Computed values

| compound | system | functional | remark | difference of the Y 3d binding energy from that of gaseous YF3 (the solid's counted from the valence band maximum of monoclinic HfO2, and the gas's from the vacuum level) [eV] |
|---|---|---|---|---|
| layer of (001)-oriented m-HfO2 with an amorphous SiO2 underlayer | added Y atom (bonded to 7 O at 2.06 to 2.74 Å; 1.0 Å into the monoclinic HfO2 from the interface) at Y on Hf's site (charge +1; 1.0 Å into the monoclinic HfO2 from the interface) in a stack | HSE06 ΔSCF | atoms' shifts narrowly missed their lab check; one small model of the interface; not converged with the cell's size | -11.18 |